Simulation summary

r²SCAN+rVV10 and r²SCAN predicts that tetragonal Cd2TeS (space group P-4m2) has a second-order elastic constant C11 of 77.8 GPa, a second-order elastic constant C12 of 32.7 GPa, a second-order elastic constant C13 of 45.5 GPa, a second-order elastic constant C33 of 59.9 GPa, a second-order elastic constant C44 of 18.7 GPa and a second-order elastic constant C66 of 8.7 GPa. r²SCAN+rVV10 and r²SCAN predicts that rhombohedral Mg3In2S6 (space group R3) has a second-order elastic constant C11 of 60.3 GPa, a second-order elastic constant C12 of 30.3 GPa, a second-order elastic constant C13 of 25.3 GPa, a second-order elastic constant C33 of 70.0 GPa, a second-order elastic constant C44 of 16.8 GPa and a second-order elastic constant C14 of -0.1 GPa.